When gaseous ZnC10H23NO in the saturated vapor over solid Zn2(C8H18NO)2(Et)2 (C8H18NO has SMILES CC(CC(C)(C)[O-])N(C)C) (molecular crystal, space group P-1, 1 formula unit per primitive cell) is calculated with r²SCAN+rVV10//rev-vdW-DF2 (remark: the same calculation in rev-vdW-DF2 missed its lab check on differences between like compounds; melting and decomposition are ignored), the mole fraction (at the temperature where the vapor pressure is 1 Torr) is 0.0021.
We ran PBEsol on r²SCAN+rVV10 geometries on a free-standing (110) slab of tetragonal (P42/nmc) Hf0.5Zr0.5O2 with 12 cation layers (indexed on a 3.6 × 3.6 × 5.2 Å cell, Hf and Zr in alternate planes, bare) (remark: not checked against measurements) and found that its energy of the crystal that it was cut from relative to the bulk monoclinic (P21/c) phase is 106.6 meV per cation.
When an O atom (bonded to 2 In and 1 Zn; to 3 In and 1 Zn without the defect; 2.69 Å from the defect) at interstitial H (charge +1; as a hydroxyl; nearest metals Ga at 2.4 Å, In at 2.6 Å, Ga at 2.8 Å, Ga at 2.9 Å and Zn at 3.0 Å) in amorphous form of InGaZnO4 is calculated with HSE06 on r²SCAN geometries (remark: such values missed their lab check; a learned potential made the glass; includes a lasting rearrangement of the glass), the quadrupole coupling C_Q of ¹⁷O is 3.32 MHz.
We ran B2GP-PLYP-D3(BJ)//ωB97X-D3(BJ) on the V⁻ + I channel of DEA to gaseous VI (remark: not checked against measurements; includes a large, rough spin-orbit shift) and found that its thermochemical threshold energy at 0 K is 2.58 eV.
We ran r²SCAN+rVV10 on the reaction Hf(MeCp)2Me(OMe) → Hf(MeCp)2(OMe)* + Me* (Hf(MeCp)2Me(OMe) = methoxo(methyl)bis(methylcyclopentadienyl)hafnium) at a full inhibitor layer of acetic acid (bound by AcOH → C2H3O2* + ½ H2; 7.6 per nm²) on bare (0001) face of ruthenium (1.57 nm² cell) (remark: not checked against measurements; a surface atom is drawn up, over an unknown barrier; from a constrained structure, not a true saddle) and found that its transition-state energy (relative to the separated reactants) is 4.87 eV, its activation barrier (from the adsorbed state) is 5.48 eV and its shift of the transition-state energy by the inhibitor (inhibited less uninhibited surface, each at its best site) is 6.58 eV.
When the reaction [CHO2]* + MoO2Cl2 → Cl* + [CHO2]MoO2Cl at a full inhibitor layer of HCOOH (bound by HCOOH + OH* → CHO2* + H2O; 4.1 per nm²) on a-SiO2 with an OH site density of 4.1 sites/nm² (1.45 nm² cell) is calculated with rev-vdW-DF2//r²SCAN+rVV10 (remark: not checked against measurements; one patch of a glass that a learned potential made; the slab has a lower form), the reaction energy (from the separated reactants to the adsorbed products) is -0.09 eV and the reaction energy (from the separated reactants to the separated products) is 0.36 eV.
When wurtzite BeO alloyed with Mg at 8.33% of the cation sites (stress-free, one quasi-random Be44Mg4O48 cell) is calculated with PBEsol (remark: not checked against measurements), the lattice constant a is 2.746 Å and the lattice constant c is 4.420 Å.
When a N dopant on a C site adjacent to a B dopant on a C site in 4H-silicon carbide (P63mc) (4H polytype, charge 0, on the C site with 4 Si at 1.89 Å and the C site with 4 Si at 1.88 to 1.90 Å, atom: N with 4 Si at 1.88 to 1.95 Å, part of the defect) is calculated with r²SCAN ΔSCF (remark: such values missed their lab check), the core-level N 1s binding-energy shift (relative to N on C's site at charge +1) is -0.52 eV, the initial-state part of the N 1s shift (relative to N on C's site at charge +1) is -0.51 eV and the final-state (screening) part of the N 1s shift (relative to N on C's site at charge +1) is -0.01 eV.
We ran PBEsol on the band of the antisymmetric Si-H stretch of SiH3 bonded to Si (one mode per cell) at the reacting site after the step Si2H6(g) → Si2H5* + H* (at two bonded surface atoms (bare Ge and bare Ge)) on Ge(110) with adsorbed H covering the rest of the surface (1.4 nm² cell) (remark: not checked against measurements; the product may have lower forms) and found that its infrared intensity (per cell, field normal to the surface) is 0.3 km/mol.
When the gas-phase DEA channel GaH2(NiPr2) + e⁻ → GaH2 + NiPr2⁻ is calculated with ωB97M-V//ωB97X-D3(BJ) (remark: not checked against measurements), the thermochemical threshold energy at 0 K is 2.62 eV.
When the gas-phase reaction SnH2(NMe3) → SnH2 + NMe3 is calculated with PBE0-D3(BJ), the Sn-N distance to the leaving ligand in the reactant is 2.379 Å, the total Wiberg-Mayer bond order to the leaving ligand is 0.42, the relaxed force constant of the bond that breaks is 82 N/m, the Bader charge on the leaving ligand in the reactant is 0.10 e and the electronic dissociation energy to unrelaxed fragments is 117 kJ/mol.
We ran r²SCAN+rVV10 on the reaction Ru(EtCp)* + H2 → RuH* + EtCpH on surface product of Ru(CpEt)2 + O-H* → O-Ru(CpEt)* + HCpEt on a-Al2O3 with 7.2 OH sites per square nanometer (1.11 nm² cell) (remark: not checked against measurements; a lower path may exist; a structure isn't fully relaxed; one patch of a glass that a learned potential made; the reference surface relaxed to a lower form; the slab has a lower form) and found that its transition-state energy (relative to the separated reactants) is 1.10 eV.
When layered hexagonal phase of AlN with an indium cation fraction of 33.3%, constrained to stay flat (clamped to the wurtzite phase's (0001) plane at 0% biaxial strain, one quasi-random Al32In16N48 cell) is calculated with LDA (remark: not checked against measurements), the lattice constant a is 3.219 Å and the lattice constant c is 4.866 Å.
We ran r²SCAN on HSE06 geometries on a Ru dopant on an In site in c-indium(III) oxide (charge +2, spin 3/2, on the In site with 6 O at a mean 2.18 Å, about S6 symmetry) and found that its net spin on all the In atoms is 0.07 electrons, its net spin on all the O atoms is 0.86 electrons and its net spin on all the Ru atoms is 2.07 electrons.
We ran PBEsol on r²SCAN geometries on interstitial Ag (Ag_i) diffusion in dimolybdenum nitride (I41/amd) (remark: not checked against measurements; the host's order may not be its lowest; the perfect host can distort, which makes this less sure; a lower, rearranged form of the interstitial may be missing) and found that its migration barrier (in all three dimensions) is 2.22 eV and its solution energy at the highest saddle (against bulk Ag) is 7.97 eV.
When C2F4⁺ formation from gas-phase CHF2CF2 (e⁻ + CHF2CF2 → C2F4⁺ + H + 2e⁻) (parent molecule: 1,1,2,2-tetrafluoroethyl radical) is calculated with CCSD(T)//ωB97X-D3(BJ) (remark: not checked against measurements), the thermochemical threshold energy at 0 K is 12.16 eV.